Simulation summary

compound  space group  theory  remark  energy of formation [eV/atom]
intermetallic Mg4Dy6PdNi12  Im-3m  DFT-PBE  -  -0.41
intermetallic Fe5Pt3Ni4  Pm  DFT-r2SCAN  doubtful: it includes the strain energy of another functional's geometry  -0.19
CeNO4  I41/amd  SevenNet-l3i5 (machine-learned potential)  -  -1.37
HfSnSi4Ge6  C222  DFT-r2SCAN  doubtful: it includes the strain energy of another functional's geometry  0.15